the aqueous cleavage of the Si-Si bond of SiHF2-SiH3 (a cluster model of silicon) by water (helped by H3PO4), 3 further explicit waters, etchant at 1 mol/L, associative path by ωB97M-V/C-PCM//B3LYP-D4 (remark: this method missed its lab check) → relative Gibbs energy of the pre-reactive complex (25 °C, separated reactants as zero) 17.3 kJ mol⁻¹, free energy of TS1 (Si–O formation with H transfer) relative to the isolated reactants at 25 °C 53.7 kJ mol⁻¹, G_rel of the intermediate (adduct, 25 °C, separated reactants as reference) 46.5 kJ mol⁻¹, Gibbs free energy of TS2 (Si–Si cleavage and H transfer) relative to the separated reactants at 25 °C 110.9 kJ mol⁻¹, relative free energy of the product complex (PC) at 25 °C, with the sum of the isolated reactants set to zero -99.6 kJ mol⁻¹
cleavage of Si-O in Si(OH)3-OB(OH)2 (cluster model for borosilicate glass) by HF2⁻/NH4⁺ in aqueous media, extra explicit H2O: 3, etchant: 1 mol/L, preassociated, mechanism: associative by r²SCAN-D4/SMD//B3LYP-D4 (remark: this method missed its lab check) → relative Gibbs energy of the pre-reactive complex (25 °C, separated reactants as zero) -2.5 kJ mol⁻¹, free energy of the Si–F bond-forming transition state TS1 relative to the isolated reactants at 25 °C 35.4 kJ mol⁻¹, free energy of intermediate 1 (adduct) at 25 °C with respect to the separated reactants 13.6 kJ mol⁻¹, ΔG‡ of TS2 (2 H transfers) measured from the separated reactants at 25 °C 24.2 kJ mol⁻¹, second-intermediate free energy referenced to the free reactants (adduct, 25 °C) 20.8 kJ mol⁻¹, relative Gibbs energy of TS3 (Si-O scission, 25 °C, separated reactants = 0) 25.0 kJ mol⁻¹
wet chemical oxidation of the Ge-Se bond in GeSe (cluster model GeH2(OH)-SeGeH3) by aqueous H2O2, stepwise oxidation mechanism, 3 additional explicit waters, etchant concentration 1 mol/L by ωB97M-V/C-PCM//B3LYP-D4 (remark: this method missed its lab check) → relative Gibbs energy of the pre-reactive complex (25 °C, separated reactants as zero) 27.2 kJ mol⁻¹, Gibbs energy of the first intermediate relative to the separated reactants (with the bond whole after the oxidant has split, 25 °C) -53.6 kJ/mol, ΔG‡ of TS2 (2 H transfers) measured from the separated reactants at 25 °C -36.7 kJ mol⁻¹, Gibbs energy of the second intermediate relative to the separated reactants (with the bond whole after the oxidant has split, 25 °C) -68.4 kJ/mol, Gibbs energy of the third transition state relative to the separated reactants (Ge-O forms, Ge-Se breaks and H transfer, 25 °C) -61.4 kJ/mol, relative free energy of the product complex (PC) at 25 °C, with the sum of the isolated reactants set to zero -166.6 kJ mol⁻¹
aqueous reaction between the NH2O⁻ anion and Si(OH)F2-CH2SiH3 (a cluster analogue of SiC or SiCO) that breaks the Si–C linkage, microsolvated by 3 extra waters, 1 mol/L etchant, associative route by ωB97M-V/C-PCM//B3LYP-D4 (remark: this method missed its lab check) → relative Gibbs energy of the pre-reactive complex (25 °C, separated reactants as zero) -43.8 kJ mol⁻¹, Gibbs energy of the first transition state relative to the separated reactants (2 Si-O bonds form and H transfer, 25 °C) 58.5 kJ/mol, G_rel of the intermediate (adduct, 25 °C, separated reactants as reference) 1.7 kJ mol⁻¹, Gibbs free energy change ΔG on going from the separated reactants to the second TS (Si–C scission and hydrogen transfer) at 25 °C 65.7 kJ mol⁻¹, relative free energy of the product complex (PC) at 25 °C, with the sum of the isolated reactants set to zero -129.0 kJ mol⁻¹
aqueous OH⁻ etching of the Ge-O bond of GeH3-OH, microsolvated by 3 extra waters, 1 mol/L etchant, associative route by DLPNO-CCSD(T)/CBS//B3LYP-D4 plus ωB97M-V/SMD solvation (remark: this method missed its lab check) → relative Gibbs energy of the pre-reactive complex (25 °C, separated reactants as zero) 12.0 kJ mol⁻¹, free energy of TS1 (Ge–O formation with H transfer) relative to the isolated reactants at 25 °C 46.1 kJ mol⁻¹, G_rel of the intermediate (adduct, 25 °C, separated reactants as reference) 39.7 kJ mol⁻¹, ΔG(TS2, Ge–O cleavage + H transfer) vs. separated reactants at 25 °C 47.7 kJ mol⁻¹, relative free energy of the product complex (PC) at 25 °C, with the sum of the isolated reactants set to zero 10.6 kJ mol⁻¹
HO2⁻-induced Si–O scission in Si(OSiH3)2(OH)-OH (a cluster mimicking SiO2) in aqueous medium via a pathway that preserves the reagent's O–O bond, microsolvated by 3 extra waters, 1 mol/L etchant, associative route by ωB97M-V/SMD//B3LYP-D4 (remark: this method missed its lab check) → relative Gibbs energy of the pre-reactive complex (25 °C, separated reactants as zero) -17.8 kJ mol⁻¹, free energy of the Si–O bond-forming transition state TS1 relative to the isolated reactants at 25 °C 28.7 kJ mol⁻¹, free energy of intermediate 1 (adduct) at 25 °C with respect to the separated reactants 4.0 kJ mol⁻¹, second-intermediate free energy referenced to the free reactants (adduct, 25 °C) 44.1 kJ mol⁻¹, relative Gibbs energy of TS3 (Si-O scission, 25 °C, separated reactants = 0) 48.9 kJ mol⁻¹, relative free energy of the product complex (PC) at 25 °C, with the sum of the isolated reactants set to zero -3.9 kJ mol⁻¹
the aqueous cleavage of the Ge-O bond of Ge(SiH3)3-OH (a cluster model of SiGe) by acid hydrolysis with H3O⁺, 3 further explicit waters, etchant at 1 mol/L, associative path by PBE0-D3(BJ)/SMD//B3LYP-D4 (remark: this method missed its lab check) → relative Gibbs energy of the pre-reactive complex (25 °C, separated reactants as zero) 17.3 kJ mol⁻¹, free energy of TS1 (Ge–O formation with H transfer) relative to the isolated reactants at 25 °C 35.8 kJ mol⁻¹, ΔG(TS2, Ge–O cleavage + H transfer) vs. separated reactants at 25 °C 32.8 kJ mol⁻¹, relative free energy of the product complex (PC) at 25 °C, with the sum of the isolated reactants set to zero 15.3 kJ mol⁻¹
the aqueous cleavage of the Si-O bond of Si(CH3)2-O in the ring Si(CH3)2O(SiH2O)3 (a cluster model of a low-k organosilicate) by water (helped by H3PO4), 3 further explicit waters, etchant at 1 mol/L, direct path with no adduct by LC-ωPBE-D3(BJ)/SMD//B3LYP-D4 (remark: this method missed its lab check) → relative Gibbs energy of the pre-reactive complex (25 °C, separated reactants as zero) 18.8 kJ mol⁻¹, free-energy barrier from the separated reactants for forming one Si–O bond and cleaving another Si–O bond with 2 hydrogen transfers at 25 °C 98.7 kJ mol⁻¹, relative free energy of the product complex (PC) at 25 °C, with the sum of the isolated reactants set to zero 30.6 kJ mol⁻¹
aqueous cleavage of the Si-C bond of Si(OH)2F-CH2SiH3 (a cluster model of SiC or SiCO) by water (helped by NH3), microsolvated by 3 extra waters, 1 mol/L etchant, associative route by r²SCAN-D4/SMD//B3LYP-D4 (remark: this method missed its lab check) → relative Gibbs energy of the pre-reactive complex (25 °C, separated reactants as zero) 3.3 kJ mol⁻¹, free energy of TS1 (Si–O formation with H transfer) relative to the isolated reactants at 25 °C 38.4 kJ mol⁻¹, G_rel of the intermediate (adduct, 25 °C, separated reactants as reference) 23.3 kJ mol⁻¹, Gibbs free energy change ΔG on going from the separated reactants to the second TS (Si–C scission and hydrogen transfer) at 25 °C 116.1 kJ mol⁻¹, relative free energy of the product complex (PC) at 25 °C, with the sum of the isolated reactants set to zero -82.3 kJ mol⁻¹
the aqueous cleavage of the Si-O bond of Si(NH2)(OH)2-OSiH3 (a cluster model of silicon oxynitride) by HF with HCl, 3 further explicit waters, etchant at 1 mol/L, its parts already together, associative path by PBE0-D3(BJ)/SMD//B3LYP-D4 (remark: this method missed its lab check) → relative Gibbs energy of the pre-reactive complex (25 °C, separated reactants as zero) -31.2 kJ mol⁻¹, free energy of the Si–F bond-forming transition state TS1 relative to the isolated reactants at 25 °C -9.7 kJ mol⁻¹, free energy of intermediate 1 (adduct) at 25 °C with respect to the separated reactants -48.6 kJ mol⁻¹, TS2 free energy referenced to the free reactants (H-transfer step, T = 25 °C) -22.3 kJ mol⁻¹, second-intermediate free energy referenced to the free reactants (adduct, 25 °C) -21.5 kJ mol⁻¹, relative Gibbs energy of TS3 (Si-O scission, 25 °C, separated reactants = 0) -4.8 kJ mol⁻¹
the aqueous cleavage of the Si-O bond of Si(OH)2-O in the ring Si(OH)2O(SiH2O)2 (a cluster model of strained SiO2) by two HF, 3 further explicit waters, etchant at 1 mol/L, its parts already together, associative path by LC-ωPBE-D3(BJ)/SMD//B3LYP-D4 (remark: this method missed its lab check) → relative Gibbs energy of the pre-reactive complex (25 °C, separated reactants as zero) 28.4 kJ mol⁻¹, free energy of the Si–F bond-forming transition state TS1 relative to the isolated reactants at 25 °C 55.0 kJ mol⁻¹, G_rel of the intermediate (adduct, 25 °C, separated reactants as reference) 45.1 kJ mol⁻¹, free energy of the second transition state (Si–O bond breaking and 3 hydrogen transfers) with respect to the isolated reactants at 25 °C 51.1 kJ mol⁻¹, relative free energy of the product complex (PC) at 25 °C, with the sum of the isolated reactants set to zero 5.7 kJ mol⁻¹
oxidation of the Ge–Ge bond in the germanium cluster model Ge(GeH3)3–GeH3 by ClO⁻ in aqueous solution, one-step oxidation, [etchant] = 1 M, 3 extra explicit H2O by r²SCAN-D4/SMD//B3LYP-D4 (remark: this method missed its lab check) → relative Gibbs energy of the pre-reactive complex (25 °C, separated reactants as zero) 26.4 kJ mol⁻¹, Gibbs energy of the transition state relative to the separated reactants (2 Ge-O bonds form, Ge-Ge breaks and O-Cl breaks, 25 °C) 76.8 kJ/mol, relative free energy of the product complex (PC) at 25 °C, with the sum of the isolated reactants set to zero -279.2 kJ mol⁻¹
aqueous-phase scission of the scandium–oxygen bond in Sc(OH)2(H2O)-OSc(OH)2(H2O) (a molecular model for Sc2O3) by HF, 1 M etchant, 3 more waters treated explicitly, bond from the metal to the incoming group forms first by ωB97M-V/SMD//B3LYP-D4 (remark: this method missed its lab check; includes the metal's uptake of water; the metal may hold too few waters; forms with a further bridge, which can be much lower, were left out) → relative Gibbs energy of the pre-reactive complex (25 °C, separated reactants as zero) -93.3 kJ mol⁻¹, free energy of the Sc–F bond-forming transition state TS1 relative to the isolated reactants at 25 °C -75.2 kJ mol⁻¹, ΔG of the intermediate vs. separated reactants (bond intact, new ligand other than H2O on the metal, 25 °C) -129.9 kJ mol⁻¹, Gibbs energy of the Sc–O cleavage transition state (TS2) at 25 °C measured from the reactants at infinite separation -87.0 kJ mol⁻¹
aqueous oxidation of the Si-Si bond of SiH(SiH3)2-SiH3 (a silicon cluster model) by H2O2 with H3O⁺, 3 more explicit waters, c(etchant) = 1 mol/L, etchant preassembled, oxidation in one step by ωB97M-V/C-PCM//B3LYP-D4 (remark: this method missed its lab check) → relative Gibbs energy of the pre-reactive complex (25 °C, separated reactants as zero) 34.5 kJ mol⁻¹, ΔG_TS relative to separated reactants, 2 Si-O bond formations, Si-Si scission, O-O scission and transfer of 3 H, 25 °C 147.2 kJ mol⁻¹
aqueous-phase oxidation of SiF3-SiH3 (a model cluster for silicon) by ClO⁻ at the Si-Si bond, stepwise oxidation mechanism, 3 additional explicit waters, etchant concentration 1 mol/L by ωB97M-V/SMD//B3LYP-D4 (remark: this method missed its lab check) → relative Gibbs energy of the pre-reactive complex (25 °C, separated reactants as zero) 34.8 kJ mol⁻¹, G_rel of the intermediate (adduct, 25 °C, separated reactants as reference) -25.8 kJ mol⁻¹, Gibbs energy of the second transition state relative to the separated reactants (2 Si-O bonds form, Si-Si breaks, O-Cl breaks and 2 H transfers, 25 °C) 34.4 kJ/mol, relative free energy of the product complex (PC) at 25 °C, with the sum of the isolated reactants set to zero -505.2 kJ mol⁻¹
the aqueous cleavage of the Al-N bond of AlCl2(H2O)-NHAl(OH)2(H2O) (a cluster model of AlN) by H3PO4, 3 further explicit waters, etchant at 1 mol/L, a path on which the metal first binds the new group by ωB97M-V/SMD//B3LYP-D4 (remark: this method missed its lab check; includes the metal's uptake of water; the metal may hold too few waters; forms with a further bridge, which can be much lower, were left out) → relative Gibbs energy of the pre-reactive complex (25 °C, separated reactants as zero) -29.9 kJ mol⁻¹, free energy of the Al–O bond-forming transition state TS1 relative to the isolated reactants at 25 °C -9.1 kJ mol⁻¹, ΔG of the intermediate vs. separated reactants (bond intact, new ligand other than H2O on the metal, 25 °C) -50.3 kJ mol⁻¹, Gibbs energy of the Al–N cleavage transition state (TS2) at 25 °C measured from the reactants at infinite separation 8.7 kJ mol⁻¹, relative free energy of the product complex (PC) at 25 °C, with the sum of the isolated reactants set to zero -111.6 kJ mol⁻¹
the aqueous cleavage of the Si-O bond of Si(OH)2-O in the ring Si(OH)2O(SiH2O)2 (a cluster model of strained SiO2) by H2F3⁻, 3 further explicit waters, etchant at 1 mol/L, associative path by ωB97M-V/C-PCM//B3LYP-D4 (remark: this method missed its lab check) → relative Gibbs energy of the pre-reactive complex (25 °C, separated reactants as zero) 12.5 kJ mol⁻¹, free energy of TS1 (Si–F formation with H transfer) relative to the isolated reactants at 25 °C 61.7 kJ mol⁻¹, G_rel of the intermediate (adduct, 25 °C, separated reactants as reference) 32.2 kJ mol⁻¹, ΔG(TS2, Si–O cleavage + H transfer) vs. separated reactants at 25 °C 41.7 kJ mol⁻¹, relative free energy of the product complex (PC) at 25 °C, with the sum of the isolated reactants set to zero 6.4 kJ mol⁻¹
wet chemical oxidation of the Ga-P bond in GaP (cluster model Ga(OH)2(H2O)-PH2) by aqueous H2O2, stepwise oxidation mechanism, +1 explicit H2O, 1 M etchant by ωB97M-V/SMD//B3LYP-D4 (remark: this method missed its lab check; includes the metal's uptake of water; the metal may hold too few waters) → relative Gibbs energy of the pre-reactive complex (25 °C, separated reactants as zero) 4.5 kJ mol⁻¹, free energy of the Ga–O bond-forming transition state TS1 relative to the isolated reactants at 25 °C 32.2 kJ mol⁻¹, relative Gibbs energy of intermediate 1 (bond intact, new group other than H2O on the metal center, 25 °C, separated reactants = 0) 21.2 kJ mol⁻¹, ΔG‡ of TS2 (3 H transfers) measured from the separated reactants at 25 °C 78.7 kJ mol⁻¹, free energy of intermediate 2, with the bond unbroken and a new non-aqua ligand on the metal centre, relative to the isolated reactants at 25 °C 23.9 kJ mol⁻¹, relative free energy of the product complex (PC) at 25 °C, with the sum of the isolated reactants set to zero -344.3 kJ mol⁻¹
the aqueous cleavage of the Si-N bond of SiF3-NHSiH3 (a cluster model of silicon nitride) by H3PO4, 2 further explicit waters, etchant at 1 mol/L, associative path by PBE0-D3(BJ)/SMD//B3LYP-D4 (remark: this method missed its lab check) → relative Gibbs energy of the pre-reactive complex (25 °C, separated reactants as zero) 23.6 kJ mol⁻¹, free energy of intermediate 1 (adduct) at 25 °C with respect to the separated reactants 7.3 kJ mol⁻¹, TS2 free energy referenced to the free reactants (H-transfer step, T = 25 °C) 17.5 kJ mol⁻¹, second-intermediate free energy referenced to the free reactants (adduct, 25 °C) -10.6 kJ mol⁻¹, relative free energy of the product complex (PC) at 25 °C, with the sum of the isolated reactants set to zero -41.8 kJ mol⁻¹
SiF3-N(SiH3)2 + H2O reaction in aqueous solution (Si–N cleavage, silicon nitride cluster model), associative mechanism, in pure water, 6 extra water molecules treated explicitly by LC-ωPBE-D3(BJ)/SMD//B3LYP-D4 (remark: this method missed its lab check) → relative Gibbs energy of the pre-reactive complex (25 °C, separated reactants as zero) 24.5 kJ mol⁻¹, free energy of intermediate 1 (adduct) at 25 °C with respect to the separated reactants -6.6 kJ mol⁻¹, TS2 free energy referenced to the free reactants (H-transfer step, T = 25 °C) 0.4 kJ mol⁻¹, second-intermediate free energy referenced to the free reactants (adduct, 25 °C) -1.3 kJ mol⁻¹, ΔG‡ for H transfer via TS3 measured from the separated reactants at 25 °C 13.4 kJ mol⁻¹, Gibbs free energy of the third intermediate (adduct) relative to the separated reactants at 25 °C 4.1 kJ mol⁻¹
NH2O⁻-driven scission of the Si–P bond of SiH2(OH)–PH2, a cluster model of P-doped silicon, in aqueous solution, microsolvated by 3 extra waters, 1 mol/L etchant, associative route by LC-ωPBE-D3(BJ)/SMD//B3LYP-D4 (remark: this method missed its lab check) → relative Gibbs energy of the pre-reactive complex (25 °C, separated reactants as zero) -16.1 kJ mol⁻¹, free energy of the Si–O bond-forming transition state TS1 relative to the isolated reactants at 25 °C 17.3 kJ mol⁻¹, free energy of intermediate 1 (adduct) at 25 °C with respect to the separated reactants -10.7 kJ mol⁻¹, Gibbs energy of the Si–P cleavage transition state (TS2) at 25 °C measured from the reactants at infinite separation 11.0 kJ mol⁻¹, second-intermediate free energy referenced to the free reactants (bond broken, entering group bonded to the centre, 25 °C) -8.7 kJ mol⁻¹, ΔG‡ for H transfer via TS3 measured from the separated reactants at 25 °C -8.8 kJ mol⁻¹
aqueous oxidation of the Si-Si bond of Si(OH)3-SiH2CH3 (a cluster model of carbon-doped silicon) by H2O2, stepwise oxidation mechanism, 3 additional explicit waters, etchant concentration 1 mol/L by ωB97M-V/SMD//B3LYP-D4 (remark: this method missed its lab check) → relative Gibbs energy of the pre-reactive complex (25 °C, separated reactants as zero) 21.7 kJ mol⁻¹, Gibbs activation energy ΔG‡ of TS1 measured from the separate reactants (3 H transfers with formation of the Si-O bond, 25 °C) 88.2 kJ mol⁻¹, G_rel of the intermediate (adduct, 25 °C, separated reactants as reference) 56.7 kJ mol⁻¹, Gibbs energy at 25 °C of the second activated complex (formation of Si–O, scission of Si–Si and O–O, transfer of hydrogen) taking the separated reactants as zero 104.8 kJ mol⁻¹, relative free energy of the product complex (PC) at 25 °C, with the sum of the isolated reactants set to zero -549.8 kJ mol⁻¹
aqueous-phase scission of the silicon–oxygen bond in Si(OH)F2-OSiH3 (a molecular model for SiO2) by H3PO4, microsolvated by 4 extra waters, 1 mol/L etchant, associative route by r²SCAN-D4/SMD//B3LYP-D4 (remark: this method missed its lab check) → relative Gibbs energy of the pre-reactive complex (25 °C, separated reactants as zero) 6.1 kJ mol⁻¹, free energy of the Si–O bond-forming transition state TS1 relative to the isolated reactants at 25 °C 29.0 kJ mol⁻¹, free energy of intermediate 1 (adduct) at 25 °C with respect to the separated reactants 8.3 kJ mol⁻¹, second-intermediate free energy referenced to the free reactants (adduct, 25 °C) 33.7 kJ mol⁻¹, relative Gibbs energy of TS3 (Si-O scission, 25 °C, separated reactants = 0) 43.9 kJ mol⁻¹, relative free energy of the product complex (PC) at 25 °C, with the sum of the isolated reactants set to zero 24.4 kJ mol⁻¹
Ti-N cleavage by aqueous HF2⁻ etchant on surface-oxidized Ti nitride (surface cluster model TiF3-NHTi(OH)3), 1 M etchant, 3 more waters treated explicitly, bond from the metal to the incoming group forms first by r²SCAN-D4/SMD//B3LYP-D4 (remark: this method missed its lab check; includes the metal's uptake of water; the metal may hold too few waters; forms with a further bridge, which can be much lower, were left out) → relative Gibbs energy of the pre-reactive complex (25 °C, separated reactants as zero) -82.4 kJ mol⁻¹, free energy of TS1 (Ti–F formation with H transfer) relative to the isolated reactants at 25 °C -55.1 kJ mol⁻¹, ΔG of the intermediate vs. separated reactants (bond intact, new ligand other than H2O on the metal, 25 °C) -115.0 kJ mol⁻¹, Gibbs energy of the Ti–N cleavage transition state (TS2) at 25 °C measured from the reactants at infinite separation -75.7 kJ mol⁻¹, relative free energy of the product complex (PC) at 25 °C, with the sum of the isolated reactants set to zero -205.8 kJ mol⁻¹